Computed values

LAK ΔSCF on r2SCAN geometries run on amorphous oxide of Ga and Zn in the atomic ratio 1:5, O atom (neighbours Zn at 1.79 Å (which has 3 O), Zn at 1.91 Å (4 O), Zn at 1.91 Å (4 O); 3.02 Å from the defect) at an O vacancy (charge 0; the missing O was bonded to 1 Ga and 2 Zn; nearest metals Ga at 1.5 Å, Zn at 1.5 Å, Zn at 2.2 Å, Zn at 3.2 Å and Zn at 3.6 Å) (remark: not checked against measurements; a learned potential made the glass) finished: core-level O 1s binding-energy shift (relative to its element's mean in the defect-free film) = -0.48 eV
r2SCAN on r2SCAN+rVV10 geometries run on chlorinated α-Al₂O₃(0001) slab with a terminal Cl density of 5.1 nm⁻² and a bridging OH density of 5.1 nm⁻², Zr atom (in C6H18N3Zr; bonded to 3 N, and to O and Cl of the surface) of the adsorbed product of the step O-H* + Zr(NMe2)4 → O-Zr(NMe2)3* + HNMe2, surface coverage 0.73 nm⁻² (remark: the product may have lower forms) finished: Bader charge of Zr (ground state) = 2.35 e, Bader charge of Zr (with the core hole, counting its charge) = 2.25 e, adsorbate's gain of Bader electrons with the core hole (which overstates the charge transfer) = 0.26
DFT-HSE06 run on V_N + O near the HfO₂/GaN(0001) interface, 1.5 Å deep in GaN, interface 1, Ga-face (0001) GaN/HfO₂ (remark: one site in one model; this method missed its lab check) finished: isotropic Ga-69 hyperfine coupling of the atom with the most spin (charge state 0) = 1455.7 MHz
rev-vdW-DF2 run on HCl adsorbed on Si-terminated NiSi₂(111) precovered with 8.7 Cl per nm², slab cell with a surface area of 1.15 nm² (remark: the surface itself rearranges) finished: net Bader charge on the adsorbate = -0.01 e, work function change on adsorption = 0.32 eV, highest harmonic wavenumber of the adsorbate = 2793 cm-1
DFT-HSE06 run on c-boron nitride, zinc incorporated on the boron sublattice, charge +1, spin 1, about C3v symmetry, nucleus: B with 4 N at 1.56 to 1.57 Å, 2.8 Å from the atom with the most spin, mean of 3 alike (remark: in a test radical the isotropic part was over 25% off the all-electron value) finished: principal ¹¹B hyperfine value (smallest in size) = -1.48 MHz, principal ¹¹B hyperfine value (middle in size) = -2.11 MHz, principal ¹¹B hyperfine value (largest in size) = -2.40 MHz, core-polarization part of the isotropic ¹¹B hyperfine coupling = 0.18 MHz
LAK on r2SCAN geometries run on amorphous InGaZnO₄ quenched at 3 K/ps, Zn atom (bonded to 4 O at 1.90 to 2.11 Å), quenched structure 6, no defects (remark: such values missed their lab check; a learned potential made the glass) finished: quadrupole coupling C_Q of ⁶⁷Zn = 25.6 MHz
rev-vdW-DF2 run on RuF₅ adsorbed on Al-terminated RuAl(100) with 14.9 × 10¹⁴ atoms/cm² of predeposited Al, slab cell with a surface area of 1.07 nm² (remark: this method missed its lab check on clean surfaces; the surface itself rearranges; it may split as it lands; the layer is metastable) finished: adsorption energy (negative if bound) = -7.40 eV, change in adsorption energy from the clean surface (positive if weaker) = 1.52 eV
DFT (LDA) run on wz-AlN:Be,Ti with 25% Be and 25% Ti as percentages of all cation sites, no applied stress, one quasirandom Al₂₄Be₁₂Ti₁₂N₄₈ supercell, single-domain homogeneous reversal by way of the h-BN-type structure (remark: not checked against measurements) finished: switching barrier = 69.9 meV per formula unit, energy of the reversed state relative to the start, with the dopants left in place = 8.9 meV per formula unit, spontaneous polarization (half the charge switched along c) = 115.5 μC/cm²
DFT-HSE06 run on orthorhombic lead zirconium oxide, rhenium incorporated on the lead sublattice, Wyckoff position 4h, coordinated by 8 O at 2.73 Å on average finished: zero phonon line (electron capture at charge +4) = 2.04 eV, relaxation energy (electron capture at charge +4) = 1.23 eV, emission peak if radiative (electron capture at charge +4) = 0.81 eV, emission width at 300 K (electron capture at charge +4) = 0.76 eV
RPBE-D3//r2SCAN+rVV10 run on acetic acid adsorbed on fluorinated wurtzite ZnO(0001), with 5.6 bridging F per nm², undissociated, 0.92 molecules/nm² (remark: not checked against measurements; the slab has an unscreened polarization field; at best metastable, as a reacted form is lower in r2SCAN+rVV10) finished: adsorption energy (negative if bound) = -1.28 eV
DFT-r2SCAN run on an extra N atom in amorphous Ru70Ta30, in one cell, at the most stable site, with nearby atoms Ru 2.03, Ta 2.06, Ta 2.07, Ta 2.17, Ru 2.24 Å away (remark: a learned potential made the glass) finished: Bader charge of N = -1.44 e, rough partial volume of N = 4.0 Å³, largest displacement of a host atom (one of Ta) = 0.69 Å
DFT-r2SCAN run on interstitial H in amorphous In-Sn-O with an In/Sn atomic ratio of 5/1, charge -1, hydroxyl O bonded to In at 2.06 and 2.06 Å, next O at 1.41 Å from H (remark: a learned potential made the glass; this method's wavenumbers just missed their lab check) finished: harmonic O-H stretch wavenumber = 2017 cm-1, O-H bond length = 1.056 Å, Bader charge of H = 0.64 e